Calculated properties

PBEsol predicts that delafossite copper indium oxide (space group No. 166) has a density ρ of 6.380 g/cm³, a mean distance to the closest neighbouring atom of 1.915 angstrom, a length of lattice vector a of 3.310 angstrom, a unit-cell edge length c of 17.31 angstrom and a ⟨d⟩ from the In site to its 6 NNs of 2.186 angstrom. As measured, it has a = 3.292, c = 17.388 Å (delafossite).